Calculated properties

Compound	Space group	System	Theory	Remark	Calculated band gap [eV]	experiment
Cs2Se3	Cmc21	on the lattice of Cs2Te3	HSE06@PBE	-	1.68	-
Mo₂S₄SeTeW	-	2D form	WC	-	1.69	-
AgAsO3	C2/c	+5.4% shear strain between [100] and [010]	PBE0@PBE	-	2.97	-
h-MgO	P63/mmc	-	GW (G₀W₀@PBE)	-	5.64	MgO (Fm-3m): band gap 7.8 eV (direct)
C₂Cr₃Fe₃Ni₂	P4̄m2	-1.6% uniaxial deformation along [110]	DFT-PBEsol	doubtful	0.00	-
Ga4Cl7	R-3m	at 6 GPa	rev-vdW-DF2	-	2.68	-
Ge₁₁Si₄Sn	Pm	-	revTPSS	-	0.00	-
NiAs-type SnCu	P63/mmc	-4.5% uniaxial strain along [0001], other dimensions held	DFT-PBEsol	-	0.00	-
Si₄SrZn₄Zr	P4mm	-	DFT-PBE	-	0.00	-
InO₄SrTi	I4mm	at 5 GPa	TPSS	-	0.00	-
Al4PAs2Sb	P3m1	-	revPBE+SOC	-	0.38	-
iron tribromide	R3̄	-	DFT-PBE	not the ground state	0.15	-